{"compound": "OH-terminated SiO2(101) (α-cristobalite, single silanols, 4.9 OH nm⁻²)", "system": "etch step (*O)SiF3 + H2S(g) → *OH + SiF3(SH)(g) (H2S breaking the last Si-O back bond; once the site has reacted with 2 HF), in-plane cell area of 1.63 nm²", "method": "r2SCAN+rVV10", "newly formed O–H bond distance in the product state [Å]": 0.98}
{"compound": "bare Mo(110) surface", "system": "surface Mo atom (bonded to H and 10 Mo; level with the adsorbate-free surface's top heavy atom; one of 4 alike) beside the adsorbed product of the step SiH3* → SiH2* + H* (earlier: SiH4 dissociates at its bond to H), adsorbate coverage of 0.89 per nm²", "method": "r2SCAN+rVV10", "remark": "the product may have lower forms", "Mo-H bond distance [Å]": 2.03, "d_min(Mo–Mo) [Å]": 2.66, "longest Mo-Mo bond distance [Å]": 3.14}
{"compound": "bare Ge(100), with buckled dimers (p(2×2))", "system": "reaction SiH4 → SiH3* + H*, 1.28 nm² cell", "method": "rev-vdW-DF2//r2SCAN+rVV10", "remark": "r2SCAN+rVV10 missed its lab check on barriers; a lower path may exist", "reaction barrier from the adsorbed state [eV]": 0.67, "E_TS relative to the separated reactants [eV]": 0.38}
{"compound": "one Pb atom on free-standing graphene with a 21.8° tilt boundary of pentagons and heptagons", "method": "RPBE on r2SCAN+rVV10 geometries", "remark": "the same calculation in r2SCAN+rVV10 missed its lab check", "E_bind at the most favourable binding site, free-atom reference, positive when bound [eV]": 0.32, "relative energy of the permeation transition state (reference: isolated atom) [eV]": 8.82, "energy of the lowest-energy site referenced to the adatom on the pristine sheet [eV]": -0.35, "energy of the penetration transition state referenced to the adatom on the pristine sheet [eV]": 8.79}
{"compound": "InGaZnO4", "space_group": "P2/m", "system": "Si on Ga's site next to a vacancy of Ga, Ga and Zn ordered in rows, charge -2", "method": "r²SCAN", "remark": "such values missed their lab check", "initial-state shift in O 1s core-electron binding energy (ΔCEBE) from its perfect-crystal value, for a single atom 1.1 Å from the defect center [eV]": -1.23, "initial-state shift in O 1s core-electron binding energy (ΔCEBE) from its perfect-crystal value, for a single atom 2.3 Å from the defect center [eV]": -0.41, "initial-state shift in O 1s core-electron binding energy (ΔCEBE) from its perfect-crystal value, for a single atom 2.4 Å from the defect center [eV]": -0.10, "initial-state shift in O 1s core-electron binding energy (ΔCEBE) from its perfect-crystal value, for a single atom 2.6 Å from the defect center [eV]": -1.57, "initial-state shift in O 1s core-electron binding energy (ΔCEBE) from its perfect-crystal value, for a single atom 2.7 Å from the defect center [eV]": -1.83, "initial-state shift in O 1s core-electron binding energy (ΔCEBE) from its perfect-crystal value, for a single atom 3.1 Å from the defect center [eV]": -1.20}
{"compound": "Si(001)-(2×1) surface covered with adsorbed hydrogen", "system": "band of the Si-H stretch of SiH bonded to two Si (one mode per cell) at the reacting site after the step H* + H* → H2(g) (with both atoms from the first of two neighbouring top atoms that aren't dimerised (SiH-H and SiH-H); each site atom also has an outer H), simulation cell of 2.4 nm²", "method": "rev-vdW-DF2", "remark": "the product may have lower forms", "mean internuclear distance r of the bonds taking part in the stretch [Å]": 1.505}
{"compound": "amorphous HfO2 surface with an OH density of 6.7 nm⁻²", "system": "tricarbonyl(trimethylenemethane)ruthenium adsorbed on a full inhibitor layer of acetylacetone (enol) (bound by Hacac + OH* → C5H7O2* + H2O; 3.3 per nm²), supercell area of 1.19 nm²", "method": "transition-state theory on ωB97M-V//r2SCAN+rVV10", "remark": "not checked against measurements; one patch of a glass that a learned potential made; with estimated vibrations", "decadic logarithm of the molecular desorption rate constant in s⁻¹ at 150 °C": 11.6, "decadic logarithm of the molecular desorption rate constant in s⁻¹ at 250 °C": 12.7}
{"compound": "bare Ru(0001)", "system": "reaction CH3O3S* + H2 → MeSO3H + H* at a full inhibitor layer of methanesulfonic acid (bound by MeSO3H → CH3SO3* + ½ H2; 5.7 per nm²), 1.57 nm² cell", "method": "RPBE//r2SCAN+rVV10", "remark": "r2SCAN+rVV10 missed its lab check on layers' densities and losses; a higher saddle may lie on the way; the reference surface relaxed to a lower form", "reaction barrier from the adsorbed state [eV]": 1.14, "E_TS relative to the separated reactants [eV]": 0.98}
{"compound": "amorphous WO3 with 4.1 OH per nm² (a model of tungsten's native oxide)", "system": "HfI4 adsorbed, 1.46 nm² cell", "method": "transition-state theory on HSE06-D3(BJ)//r2SCAN+rVV10", "remark": "not checked against measurements; one patch of a glass that a learned potential made", "Arrhenius activation energy E_a,des for desorption of the intact molecule, T = 250 °C [eV]": 1.55, "decadic logarithm of the molecular desorption rate constant in s⁻¹ at 150 °C": -0.7, "decadic logarithm of the molecular desorption rate constant in s⁻¹ at 250 °C": 2.9, "decadic logarithm of the molecular desorption rate constant in s⁻¹ at 350 °C": 5.2, "decadic logarithm of the molecular desorption rate constant in s⁻¹ at 450 °C": 6.9}
{"compound": "tetragonal ZrO2 in P42/nmc with Y at 12.5% and Ge at 6.25% of the cation sites and O vacancies at 3.12% of the O sites for charge neutrality", "system": "fully relaxed, single Zr26Y4Ge2O62 SQS", "method": "r²SCAN", "remark": "not checked against measurements; the tetragonal cell is distorted, and is tetragonal only on average", "min(a_pc, b_pc, c_pc) [Å]": 5.118, "intermediate pseudocubic lattice parameter [Å]": 5.144, "length of the longest pseudocubic cell edge [Å]": 5.168}
{"compound": "gallium nitride (GaN)", "system": "interstitial Ag (Ag_i), at the global minimum of its migration energy profile", "method": "r²SCAN", "remark": "a rival form or path lies close; not checked against measurements", "relaxation volume (charge state +1, electron reservoir at the VBM) [Å^3]": 19.9, "relaxation volume of the defect with charge +1, electron chemical potential at the CBM [Å^3]": 25.6}
{"compound": "bare Si(001)-2×1 surface", "system": "reaction 2 As (top layer) → As2(g) + a dimer vacancy (desorption of a group V dimer) at the two atoms of one dimer (bare As and bare As), surface supercell of 2.36 nm²", "method": "rev-vdW-DF2//r2SCAN+rVV10", "remark": "not checked against measurements; its electronic state is in doubt; no saddle was found", "activation energy E_a [eV]": 4.93}
{"compound": "the reaction Hf(cyclo[CCHCHCHCH])* → Hf* + cyclo[CCHCHCHCH]* on Hf/N-terminated HfN(100)", "method": "harmonic transition-state theory on r2SCAN+rVV10//rev-vdW-DF2", "remark": "the same calculation in rev-vdW-DF2 missed its lab check on barriers; the program warned about an electronic state; DFT didn't follow the whole path", "log10(k_f/s⁻¹) at 200 °C": -7.6, "log10(k_f/s⁻¹) at 300 °C": -4.1, "log10(k_f/s⁻¹) at 400 °C": -1.6, "log10 of the reverse rate constant in s⁻¹ at 300 °C, per site at unit coverages": 8.1}
{"compound": "Al", "space_group": "#225", "system": "Mo_Al + H_i defect complex, separated by 1.75 Å, 4 host atoms adjacent to both, 5 Al around H, 108-site supercell", "method": "RPBE on rescaled r2SCAN geometries", "remark": "not checked against measurements; takes r2SCAN's k-mesh correction, which is too large for this functional", "E_b (positive if bound) [eV]": 0.172}
{"compound": "wurtzite AlN with 16.7% Sc on the cation sublattice", "system": "(0001) epitaxial film, +3% biaxial strain, alloy modeled by one Al40Sc8N48 SQS", "method": "r2SCAN+rVV10", "density ρ [g/cm3]": 3.242, "effective polar phonon frequency (⊥ c) [1/cm]": 603, "effective polar-mode frequency along the c-axis [1/cm]": 500}
{"compound": "SiF3* → SiF2* + F* step on the Si-terminated PtSi(011) slab (axes b < a < c)", "method": "rev-vdW-DF2", "remark": "this method missed its lab check", "energy barrier for the surface reaction from the adsorbed initial state [eV]": 0.64}